Simulation summary

six-coordinate site of α-AlF3(01-12), reaction Al* + F* + CH4(g) → Al(CH3)* + HF(g) at a top Al atom (originally bonded to 6 F), surface unit cell of 1.92 nm² / HSE06-D3(BJ)//r2SCAN+rVV10 (remark: not checked against measurements) / energy change on ligand uptake: 2.00 eV
F-terminated m-HfO2(-111) (18.3 F nm⁻²), reaction HfBr* + F* + HBr(g) → HfBr2* + HF(g) at a top Hf atom (originally bonded to 6 F; already out on the surface, 6.3 Å from its lattice site), after surface restructuring, in a cell of 1.31 nm² / rev-vdW-DF2//r2SCAN+rVV10 (remark: not checked against measurements; the surface has many rebuilt forms, and lower ones may exist; the surface is metastable, as it has a lower form) / energy change on ligand uptake: 0.29 eV
hexacoordinate site on the (01-12) face of GaF3, reaction Ga(acac)* + F* + Hacac(g) → Ga(acac)2* + HF(g) at a top Ga atom (originally bonded to 6 F), surface unit cell of 2.01 nm² / rev-vdW-DF2//r2SCAN+rVV10 (remark: not checked against measurements; a state may be metastable) / energy change on ligand uptake: -0.18 eV